Computed values

r2SCAN+D3(BJ) run on CaYPd4Al2 [P-6m2], (11-20) surface, 6.5 Å film finished: theoretical band gap = 0.0 eV
MS-B86bl run on Bi3Pd12Pt [P4/mmm, #123], neutral Pd vacancy (site 1 of 5), 32-atom cell, chemical potentials of the pure elements (remark: doubtful: it includes the strain energy of another functional's geometry) finished: formation energy = 1.6 eV
DFT-PBEsol run on Pd3Ni3Ge2Si [P-62m] finished: volume = 13 Å³/atom
r2SCAN+D3(BJ) run on Sb3Se4 [R-3m, #166], Se-site S (3-fold site), site fraction 1/16 finished: substitution energy = 0.0 eV
DFT (LDA) run on IrLi2Br2Cl4 [P-1, #2] (remark: doubtful: it includes the strain energy of another functional's geometry) finished: energy of mixing from Li2IrCl6 and Li2IrBr6 in the R-3 structure = -2.853 meV/atom
DFT-HSE06 run on (1 1 0)-oriented HfCuTlS3 surface [Cmcm, #63], 7.1 Å thick film finished: electron affinity = 3.2 eV
N12 run on InCdRbCl6 [P312, #149] (remark: doubtful: it includes the strain energy of another functional's geometry) finished: formation energy = -1.3 eV/atom
HISS run on Ca3Cu2Zn2P4 [P-3m1] finished: theoretical widest gap near the Fermi level = 1.022 eV, theoretical gap between filled and empty levels = 1.022 eV